DFT results

At the r2SCAN, with independent particles level, Sr3Pd2As3 in Cmcm (gap: HSE06) shows a thickness giving an optical density (OD) of 3 at a wavelength of 193 nm of 68 nm, a film refractive index at 193 nm of 1.60 and an optical constant k of the film at 193 nm of 1.59.